crystal & symmetry & theory & result \\
\hline
La3Co2Sn4 & C2/m & r2SCAN & sizes of spin moments (with spin-orbit coupling, Co) 1.71 μB \\
Sr$_4$Bi$_2$N & #65 & r2SCAN+rVV10 & volume 30.5 Å³/atom \\
Pd$_8$PtIn$_2$ & #12 & r2SCAN & colour CIELAB (L*) 83; colour CIELAB (a*) 1; colour CIELAB (b*) 4; colour CIELAB (C*) 4 \\
VOI$_2$ & #71 & r2SCAN+U+rVV10 & states at Fermi level with spin-orbit coupling 0.08 per eV per atom \\